First-principles data

With r2SCANh, we obtain for Ba₆Al₃InO₁₂ [Amm2] a theoretical band gap of 2.43 eV.